{"formula": "free-standing (011) slab of polar orthorhombic (Pca21) Hf0.5Zr0.5O2 with 8 cation layers", "case": "polar axis along [001], Hf and Zr ordered in alternate layers, 1×2 supercell, F⁻ adsorbates (positive face) paired with substitutional F_O (negative face), 1 of each per 75 Å²", "xc": "one-shot HSE06 on r2SCAN+rVV10 orbitals and geometries", "remark": "not checked against measurements; includes the effect of the field from its faces' net charge; the bare film is only metastable", "energy of reaction of HF with the clean slab to give surface charges and H2O, per charge pair (negative if downhill) [eV]": -4.494}